Calculated properties

We ran r²SCAN on Ga<sub>4</sub>AgBa<sub>2</sub>Ge<sub>3</sub> [P-4m2] and found that its 5p-projected electron count per Ba site in the occupied bands is 5.9, its barycentre of the filled part of the Ba 5p band referenced to the Fermi energy is -13.95 eV, its 4d-projected electron count per Ag site in the occupied bands is 9.8, its barycentre of the filled part of the Ag 4d band referenced to the Fermi energy is -5.13 eV, its 4s-projected electron count per Ga site in the occupied bands is 1.3 and its barycentre of the filled part of the Ga 4s band referenced to the Fermi energy is -6.29 eV. We ran r²SCAN on Rh<sub>2</sub>CoRb<sub>2</sub>S<sub>4</sub> [Fmmm] and found that its 4p-projected electron count per Rb site in the occupied bands is 6.0, its normalized first moment of the occupied Rb 4p projected density of states about the VBM is -11.52 eV, its 3d-projected electron count per Co site in the occupied bands is 7.6, its normalized first moment of the occupied Co 3d projected density of states about the VBM is -2.23 eV, its 4d-projected electron count per Rh site in the occupied bands is 8.0 and its normalized first moment of the occupied Rh 4d projected density of states about the VBM is -2.36 eV. When OsPr<sub>6</sub>Cs<sub>4</sub>I<sub>13</sub> [C2/m] is calculated with r²SCAN+rVV10, the 5p-projected electron count per I site in the occupied bands is 5.4 and the normalized first moment of the occupied I 5p projected density of states about the VBM is -4.25 eV. When Cr<sub>5</sub>PbS<sub>8</sub> [C2/m] is calculated with r²SCAN, the 6s-projected electron count per Pb site in the occupied bands is 1.9, the barycentre of the filled part of the Pb 6s band referenced to the Fermi energy is -8.51 eV, the 6p-projected electron count per Pb site in the occupied bands is 1.7, the 3d-projected electron count per Cr site in the occupied bands is 4.7, the barycentre of the filled part of the Cr 3d band referenced to the Fermi energy is -3.44 eV and the 3p-projected electron count per S site in the occupied bands is 4.7. We ran r²SCAN+rVV10 on AuAsSe [Cm] and found that its 4p-projected electron count per Se site in the occupied bands is 4.4 and its barycentre of the filled part of the Se 4p band referenced to the Fermi energy is -4.04 eV. We ran r²SCAN on MoCa<sub>2</sub>SrN<sub>4</sub> [Pbca] and found that its 4d-projected electron count per Mo site in the occupied bands is 3.9, its normalized first moment of the occupied Mo 4d projected density of states about the VBM is -3.18 eV, its 2p-projected electron count per N site in the occupied bands is 4.4 and its normalized first moment of the occupied N 2p projected density of states about the VBM is -1.62 eV. When C34H28N6O2 [P-1] is calculated with r²SCAN+rVV10, the 2p-projected electron count per N site in the occupied bands is 3.6 and the normalized first moment of the occupied N 2p projected density of states about the VBM is -3.14 eV. When KHg2RhCl8 [P-1] is calculated with r²SCAN+rVV10, the 3p-projected electron count per Cl site in the occupied bands is 5.5 and the normalized first moment of the occupied Cl 3p projected density of states about the VBM is -2.48 eV. When MnCu<sub>2</sub>I<sub>4</sub> [P-42m] is calculated with r²SCAN+U+rVV10, the 3d-projected electron count per Cu site in the occupied bands is 9.9, the normalized first moment of the occupied Cu 3d projected density of states about the VBM is -1.25 eV, the 3d-projected electron count per Mn site in the occupied bands is 5.2, the normalized first moment of the occupied Mn 3d projected density of states about the VBM is -4.69 eV, the 5p-projected electron count per I site in the occupied bands is 5.5 and the normalized first moment of the occupied I 5p projected density of states about the VBM is -3.18 eV. When BiBa<sub>2</sub> [P4/nmm] is calculated with r²SCAN+rVV10, the 5p-projected electron count per Ba site in the occupied bands is 6.0, the normalized first moment of the occupied Ba 5p projected density of states about the VBM is -14.29 eV, the 6s-projected electron count per Bi site in the occupied bands is 1.9, the normalized first moment of the occupied Bi 6s projected density of states about the VBM is -10.14 eV, the 6p-projected electron count per Bi site in the occupied bands is 4.9 and the normalized first moment of the occupied Bi 6p projected density of states about the VBM is -1.69 eV. We ran r²SCAN on AlPd<sub>4</sub>Sb [Pnma] and found that its 4d-projected electron count per Pd site in the occupied bands is 9.4, its barycentre of the filled part of the Pd 4d band referenced to the Fermi energy is -3.30 eV, its 3p-projected electron count per Al site in the occupied bands is 2.1, its barycentre of the filled part of the Al 3p band referenced to the Fermi energy is -3.81 eV, its 5s-projected electron count per Sb site in the occupied bands is 1.6 and its barycentre of the filled part of the Sb 5s band referenced to the Fermi energy is -10.21 eV. When ThIn<sub>2</sub>HgBr<sub>6</sub> [P1] is calculated with r²SCAN+rVV10, the 5f-projected electron count per Th site in the occupied bands is 0.6, the barycentre of the filled part of the Th 5f band referenced to the Fermi energy is -3.24 eV, the 4p-projected electron count per Br site in the occupied bands is 5.3 and the barycentre of the filled part of the Br 4p band referenced to the Fermi energy is -3.68 eV. When Sc3Ru2Ga4 [C2/m] is calculated with r²SCAN, the 4p-projected electron count per Ga site in the occupied bands is 2.3 and the barycentre of the filled part of the Ga 4p band referenced to the Fermi energy is -2.77 eV. We ran r²SCAN+rVV10 on WO(Se2O5)(SeO3) [Cc] and found that its 5d-projected electron count per W site in the occupied bands is 3.1, its normalized first moment of the occupied W 5d projected density of states about the VBM is -4.58 eV, its 4p-projected electron count per Se site in the occupied bands is 2.1, its normalized first moment of the occupied Se 4p projected density of states about the VBM is -4.85 eV, its 2p-projected electron count per O site in the occupied bands is 4.7 and its normalized first moment of the occupied O 2p projected density of states about the VBM is -2.79 eV. When La5PdSn2 [Pbam] is calculated with r²SCAN, the 5s-projected electron count per Sn site in the occupied bands is 1.4, the barycentre of the filled part of the Sn 5s band referenced to the Fermi energy is -6.93 eV, the 5p-projected electron count per Sn site in the occupied bands is 3.0 and the barycentre of the filled part of the Sn 5p band referenced to the Fermi energy is -1.56 eV. We ran r²SCAN on PbHF<sub>3</sub> [P2<sub>1</sub>/m] and found that its 2p-projected electron count per F site in the occupied bands is 5.6 and its normalized first moment of the occupied F 2p projected density of states about the VBM is -2.82 eV. We ran r²SCAN on Y3AgZn8 [R3m] and found that its 4d-projected electron count per Y site in the occupied bands is 2.8, its barycentre of the filled part of the Y 4d band referenced to the Fermi energy is -2.05 eV, its 4d-projected electron count per Ag site in the occupied bands is 9.8, its barycentre of the filled part of the Ag 4d band referenced to the Fermi energy is -5.07 eV, its 3d-projected electron count per Zn site in the occupied bands is 10 and its barycentre of the filled part of the Zn 3d band referenced to the Fermi energy is -7.53 eV. When RbNaPu2I8 [P2/m] is calculated with r²SCAN+U, the 4p-projected electron count per Rb site in the occupied bands is 6.0, the normalized first moment of the occupied Rb 4p projected density of states about the VBM is -9.90 eV, the 6d-projected electron count per Pu site in the occupied bands is 1.9, the 5f-projected electron count per Pu site in the occupied bands is 5.3, the normalized first moment of the occupied Pu 5f projected density of states about the VBM is -0.98 eV and the 5p-projected electron count per I site in the occupied bands is 5.3. When Sr4CoHfO8 [Cmmm] is calculated with r²SCAN+U, the 3d-projected electron count per Co site in the occupied bands is 6.9, the normalized first moment of the occupied Co 3d projected density of states about the VBM is -3.50 eV, the 5d-projected electron count per Hf site in the occupied bands is 1.9, the normalized first moment of the occupied Hf 5d projected density of states about the VBM is -2.93 eV, the 2p-projected electron count per O site in the occupied bands is 5.1 and the normalized first moment of the occupied O 2p projected density of states about the VBM is -1.72 eV. We ran r²SCAN on Al<sub>16</sub>Ni<sub>3</sub>Y<sub>4</sub> [P4/mmm] and found that its 4d-projected electron count per Y site in the occupied bands is 2.6, its barycentre of the filled part of the Y 4d band referenced to the Fermi energy is -2.77 eV, its 3d-projected electron count per Ni site in the occupied bands is 8.9, its barycentre of the filled part of the Ni 3d band referenced to the Fermi energy is -2.82 eV, its 3p-projected electron count per Al site in the occupied bands is 2.1 and its barycentre of the filled part of the Al 3p band referenced to the Fermi energy is -3.60 eV. We ran r²SCAN on ScRuIr2B [P4/mmm] and found that its 2p-projected electron count per B site in the occupied bands is 2.6 and its barycentre of the filled part of the B 2p band referenced to the Fermi energy is -5.28 eV. We ran r²SCAN on full-Heusler MnRh<sub>2</sub>Sb [Fm-3m] and found that its 5p-projected electron count per Sb site in the occupied bands is 3.4 and its barycentre of the filled part of the Sb 5p band referenced to the Fermi energy is -5.39 eV. We ran r²SCAN on BiGa<sub>4</sub>Ag [C2/m] and found that its 4d-projected electron count per Ag site in the occupied bands is 9.7, its barycentre of the filled part of the Ag 4d band referenced to the Fermi energy is -5.44 eV, its 4s-projected electron count per Ga site in the occupied bands is 1.2, its barycentre of the filled part of the Ga 4s band referenced to the Fermi energy is -5.94 eV, its 4p-projected electron count per Ga site in the occupied bands is 2.0 and its barycentre of the filled part of the Ga 4p band referenced to the Fermi energy is -3.75 eV. We ran r²SCAN+rVV10 on TiBi<sub>2</sub>Tl<sub>3</sub>Te<sub>6</sub> [C2/m] and found that its 3d-projected electron count per Ti site in the occupied bands is 2.7, its normalized first moment of the occupied Ti 3d projected density of states about the VBM is -1.89 eV, its 5s-projected electron count per Te site in the occupied bands is 1.8, its normalized first moment of the occupied Te 5s projected density of states about the VBM is -11.40 eV, its 5p-projected electron count per Te site in the occupied bands is 4.4 and its normalized first moment of the occupied Te 5p projected density of states about the VBM is -2.88 eV. We ran r²SCAN+U on CrSnP<sub>2</sub>O<sub>8</sub> [P2<sub>1</sub>/m] and found that its 3d-projected electron count per Cr site in the occupied bands is 4.4, its normalized first moment of the occupied Cr 3d projected density of states about the VBM is -1.49 eV, its 5s-projected electron count per Sn site in the occupied bands is 0.6, its normalized first moment of the occupied Sn 5s projected density of states about the VBM is -10.75 eV, its 5p-projected electron count per Sn site in the occupied bands is 0.9 and its normalized first moment of the occupied Sn 5p projected density of states about the VBM is -8.19 eV. We ran r²SCAN+rVV10 on orthorhombic Cl₃LiRb₂ [Cmcm] and found that its 4p-projected electron count per Rb site in the occupied bands is 6.0, its normalized first moment of the occupied Rb 4p projected density of states about the VBM is -8.53 eV, its 3p-projected electron count per Cl site in the occupied bands is 5.8 and its normalized first moment of the occupied Cl 3p projected density of states about the VBM is -0.75 eV. We ran r²SCAN on AgTeO3 [P21/c] and found that its 2p-projected electron count per O site in the occupied bands is 5.0 and its normalized first moment of the occupied O 2p projected density of states about the VBM is -3.54 eV. We ran r²SCAN on Ga<sub>2</sub>Ni<sub>2</sub>Ce<sub>3</sub> [Pbcm] and found that its 4s-projected electron count per Ga site in the occupied bands is 1.1, its barycentre of the filled part of the Ga 4s band referenced to the Fermi energy is -6.45 eV, its 4p-projected electron count per Ga site in the occupied bands is 2.2 and its barycentre of the filled part of the Ga 4p band referenced to the Fermi energy is -1.93 eV. When Ni [R-3m] is calculated with r²SCAN, the 3d-projected electron count per Ni site in the occupied bands is 8.8 and the barycentre of the filled part of the Ni 3d band referenced to the Fermi energy is -2.41 eV. We ran r²SCAN on GaTi<sub>6</sub>C<sub>3</sub> [P2<sub>1</sub>/m] and found that its 3d-projected electron count per Ti site in the occupied bands is 2.8, its barycentre of the filled part of the Ti 3d band referenced to the Fermi energy is -2.09 eV, its 4s-projected electron count per Ga site in the occupied bands is 1.3, its barycentre of the filled part of the Ga 4s band referenced to the Fermi energy is -6.34 eV, its 4p-projected electron count per Ga site in the occupied bands is 2.5 and its barycentre of the filled part of the Ga 4p band referenced to the Fermi energy is -2.16 eV. When ZnBi<sub>2</sub>S<sub>4</sub> [Fd-3m] is calculated with r²SCAN+rVV10, the 6s-projected electron count per Bi site in the occupied bands is 2.0, the normalized first moment of the occupied Bi 6s projected density of states about the VBM is -9.80 eV, the 6p-projected electron count per Bi site in the occupied bands is 2.1, the 3d-projected electron count per Zn site in the occupied bands is 10, the normalized first moment of the occupied Zn 3d projected density of states about the VBM is -6.51 eV and the 3p-projected electron count per S site in the occupied bands is 4.8. When Al<sub>3</sub>NiLa [I4mm] is calculated with r²SCAN, the 3p-projected electron count per Al site in the occupied bands is 2.2 and the barycentre of the filled part of the Al 3p band referenced to the Fermi energy is -2.71 eV.